First-principles data

PBEsol ΔSCF on r2SCAN geometries gives La on Sr's site in tetragonal SrTiO3 in I4/mcm (charge +1, atom: Sr with 12 O at 2.64 to 2.90 Å, 3.9 Å from the defect) (remark: such values missed their lab check, which had only other elements) a Sr 3d core-level binding energy shift from the defect-free crystal of -0.07 eV.